Calculated properties

At the DFT-HSE06 level, an oxygen divacancy (V_O–V_O) in m-ZrO₂ (charge +1, spin 1/2, on the O site with 4 Zr at a mean 2.21 Å and the O site with 3 Zr at a mean 2.09 Å, about C1 symmetry, nucleus: Zr with 6 O at 2.03 to 2.26 Å, with the most spin) (remark: hardly checked against measurements for such a metal; the orbital term is left out, and may be large; the isotropic part lacks core polarization) shows an anisotropic component (A∥ − A_iso)/2 of the ⁹¹Zr hyperfine tensor of -12.9 MHz. At the r2SCAN on HSE06 geometries level, Zr at the Si position (Zr_Si) in alpha-quartz SiO₂ (space group P3₂21, trigonal) (charge -1, spin 1/2, about C2 symmetry, nucleus: Zr with 4 O at 2.00 to 2.02 Å, part of the defect and with the most spin) (remark: hardly checked against measurements for such a metal; a lower, rearranged state exists; the orbital term is left out, and may be large; the isotropic part lacks core polarization; in a test radical the isotropic part was over 25% off the all-electron value) shows an anisotropic component (A∥ − A_iso)/2 of the ⁹¹Zr hyperfine tensor of -3.49 MHz. According to DD-PBE0 on HSE06 geometries, F at the O position neighboring a H interstitial (F_O–Hᵢ) in HfZrO₄ (space group Pc, monoclinic) (polar orthorhombic phase, Hf and Zr in alternate (001) planes, charge +1, spin 1/2, on the O site with 1 Hf and 2 Zr at a mean 2.11 Å, about C1 symmetry, nucleus: Zr with 6 O at 2.10 to 2.40 Å and 1 F at 2.20 Å, with the most spin) (remark: hardly checked against measurements for such a metal; this charge is never the stable one; the orbital term is left out, and may be large; the isotropic part lacks core polarization) has an anisotropic component (A∥ − A_iso)/2 of the ⁹¹Zr hyperfine tensor of -12.9 MHz.